First-principles data

o-phase Hf0.5Zr0.5O2 MIM stack (TiN(111) electrodes, O excess of 5.6 atoms nm⁻²), Ti atom (bonded to 1 O at 2.00 Å and 6 N at 2.12 to 2.23 Å; bonded to the added O; 2.5 Å into the electrode from the electrode's outer plane that the polarization points away from) at interstitial O (2.6 Å into the electrode from the electrode's outer plane that the polarization points towards) in a stack / PBEsol ΔSCF on r²SCAN geometries (remark: atoms' shifts narrowly missed their lab check; one small model of the interface; the oxide has a head-to-head domain wall) / Ti 2p binding energy shift with respect to the same atom without the defect 0.37 eV / Ti 2p core-level shift in the initial-state approximation, with respect to the same atom in the absence of the defect 0.42 eV / ΔE_B^final(Ti 2p), screening term only, vs. the same atom without the defect -0.05 eV
H2O2 adsorbed on α-cristobalite SiO2(101) with 2.4 OSiMe3 and 2.4 OH per nm², coverage 0.61 per nm², intact / r²SCAN+rVV10 (remark: one of several forms of this termination; at best metastable, as a reacted form is lower in r2SCAN+rVV10) / shortest donor-H-to-acceptor distance in O-H···O hydrogen bonds from the surface 1.73 Å / largest change in oxygen-hydrogen bond length on adsorption 0.013 Å / largest Δd(O-O) on adsorption -0.007 Å